First-principles data

Within HSE06, Se on O's site in monoclinic ZrO2 in P21/c (charge +1, spin 1/2, on the O site with 3 Zr at a mean 2.09 Å, about C1 symmetry, nucleus: Zr with 6 O at 2.03 to 2.25 Å and 1 Se at 2.95 Å, 2.95 Å from the atom with the most spin) (remark: this charge is never the stable one) is found to have a ⁹¹Zr quadrupole coupling constant CQ of -47.8 MHz, an EFG asymmetry parameter η of 0.71, a net unpaired spin inside the atomic Voronoi polyhedron of 0.027 electrons, a l = 0 projected spin population in the atom's PAW sphere of 0.002 electrons, a local p-channel spin population (PAW-sphere projection) of 0.001 electrons and a d contribution to the site's PAW-sphere spin magnetisation of 0.009 electrons.